Computed values

TiCuAl (Imma), Ga substituting for Al, 1 in 12 by PBEsol (remark: doubtful: it relaxed to a cell whose proportions differ from the given one's by over 8%) → substitution energy E$_{sub}$ -0.09 eV
Mn2FePt2Ni7 (Cmmm), neutral Mn vacancy, 24-atom cell, from the pure elements by PET-OMat-S (machine-learned potential) → formation enthalpy 2.08 eV
Rh4P4Se3S (R3) by HSE03 → theoretical E$_{g}$ 1.78 eV
Ga1 Rh2 Ta1(1 1 0) (P4/mmm), 4.1 Å film by HISS+SOC → density of states N(E) averaged over approximately E$_{F}$ ± 0.2 eV 0.548 states/eV per atom
O1 S2 W1 (P4/mmm) by PBEsol (remark: doubtful: the cell and its end members may not have kept one structure) → mixing enthalpy with respect to Pm-3m WO$_{3}$ and Pm-3m WS$_{3}$ 3.674 meV per atom
Al1 P3 Si1(1 0 0) (Pnma), 5.9 Å film by HSEsol (remark: doubtful: it includes the strain energy of another functional's geometry) → surface energy γ 0.63 J m-2
Ag5 Se6 Sn1 (C2/m) by r2SCAN → a-axis length 6.930 angstrom, unit cell dimension b 11.69 angstrom, c 6.892 angstrom
Cu4 Ge1 Se8 Sn1 Zn2 (C2) by r2SCAN → mixing enthalpy with respect to I-4 Cu$_{2}$ZnSnSe$_{4}$ and I-4 Cu$_{2}$ZnGeSe$_{4}$ 3.399 meV per atom
Mg1 Pd1 Sr1 Zn1 (R3m) by PBEsol → density of states N(E) averaged over approximately E$_{F}$ ± 0.4 eV 0.488 states/eV per atom
Sb2 Se4 Sn1 Te1 (P1) by SCAN0 (remark: doubtful: it includes the strain energy of another functional's geometry) → mixing enthalpy with respect to P1 Sb$_{2}$SnSe$_{5}$ and P1 Sb$_{2}$SnTe$_{5}$ 8.825 meV per atom
zinc blende aluminium arsenide(1 1 0), 16.1 Å film by PBEsol → ionization potential 5.36 eV; vs expt.: AlAs (F-43m): ionisation energy = 6 eV
C4 Ge2 Pb1 Si3 Sn2 (P1) by PBEsol (remark: doubtful: the cell and its end members may not have kept one structure) → mixing enthalpy with respect to Cm Sn$_{3}$Si$_{3}$C$_{4}$Ge$_{2}$ and Cm Pb$_{3}$Si$_{3}$C$_{4}$Ge$_{2}$ 33.85 meV per atom
Ba1 Bi1 Ca1 Cu1 O5 (P4mm), $\mathrm{K_{Ca}}$, 1 in 4 by r2SCAN → density of states N(E) averaged over approximately E$_{F}$ ± 0.4 eV 0.149 states/eV per atom, electron spin polarization in an energy window around E$_{F}$ -16.71 %, highest spin magnetic moment among all atomic sites 0.152 Bohr magnetons
Co3 Si1 (P6$_{3}$/mmc), $\mathrm{Sb_{Si}}$, 1 in 6 by r2SCAN → a-axis length 4.945 angstrom, c 3.959 angstrom, doped-site bond distance d$_{avg}$, averaged over the 12 nearest neighbours 2.522 angstrom, change in average atomic volume 3.470 %
SrMg2Rh (R3m), (11-20) surface, 11.5 Å film by PBEsol → vacuum work function 3.14 eV
ilmenite-type magnesium metasilicate, $\mathrm{Ru_{Si}}$, 1 in 14 by BLYP → net μ$_{spin}$ per cell 2 Bohr magnetons, highest spin magnetic moment among all atomic sites 1.366 Bohr magnetons
AgGaTe$_{2}$ (silver gallium ditelluride) (P-4m2), $\mathrm{Ga_{i}}^{0}$, 32-atom cell by mBEEF → theoretical HOMO-LUMO gap 0.000 eV
O4 Pb1 Sr3 (Pm-3m) by PBEsol → relative permittivity ε$_{r}$ (electronic contribution, averaged over directions) 6.121, long-wavelength refractive index n$_{∞}$ averaged over polarisation directions 2.474, optical anisotropy Δn (n$_{e}$ − n$_{o}$) 0.000
Ge2 La3 Pt4 Si2 (Immm), $\mathrm{La_{i}}^{0}$, 33-atom cell by SOGGA11 → density of states N(E) averaged over approximately E$_{F}$ ± 0.4 eV 0.600 states/eV per atom
Fe3 Mn1 Se4 (P-42m), $\mathrm{P_{Se}}$, 1 in 16 by HSE06 (remark: doubtful: it includes the strain energy of another functional's geometry) → substitution energy E$_{sub}$ 2.84 eV
SnTe$_{2}$ (tin ditelluride) (Pa-3), (1 1 0) slab, 10.6 Å film by PBEsol → CBM depth below vacuum 3.75 eV
Ca1 Ga1 In1 Pd2, (100)-oriented slab, about 9 Å thick (on the ordered crystal's own axes) by N12 → density of states N(E) averaged over approximately E$_{F}$ ± 0.2 eV 0.510 states/eV per atom
Bi2 Pt3 Se2 (I2$_{1}$3), $\mathrm{Pd_{Pt}}$, 1 in 12 by r2SCAN → density of states N(E) averaged over approximately E$_{F}$ ± 0.4 eV 0.249 states/eV per atom
Co1 Fe1 Pt2 (Pmmm) by PET-OMat-S (machine-learned potential) → G$_{Hill}$ 130.9 GPa, Hill-averaged Young's modulus 239.8 GPa, Hill-averaged Poisson ratio -0.084, v$_{L}$ (polycrystal) 3.897 km s⁻¹, v$_{t}$ (polycrystal) 2.860 km s⁻¹, Debye temperature from elastic constants 389.3 K